Calculated properties

## OH-terminated amorphous SiO2 (4.1 OH nm⁻²), band of the C-C stretch of CH3 bonded to C (mixed with the N-C stretch of CH3 bonded to N; the higher in wavenumber of 2 such; one mode per cell) at the reacting site before the step (O)2Hf(NEtMe)2* + H2O → (O)2Hf(NEtMe)(OH)* + HNEtMe (earlier: Hf(NEtMe)4 binds at O-H and loses NEtMe as HNEtMe, then the grafted group loses NEtMe as HNEtMe to another O-H), supercell cross-section 1.5 nm²
r2SCAN+rVV10 results
remark: such values missed their lab check in r2SCAN+rVV10; one small patch, and a learned potential made the glass
ν̃_harm: 1047 cm-1